Crystal, Symmetry, Theory, Antiferromagnetic transition temperature [K], T_MFA [K], Curie–Weiss θ [K], Magnon energy bandwidth [meV], Maximum magnon velocity [km/s], Slowest spin-wave velocity vsw [km/s]
tetragonal Be1 Ga4 Mn1 Se8, P-4, r2SCAN meta-GGA, 19, 32, -44, 3.9, 3.2, 1.3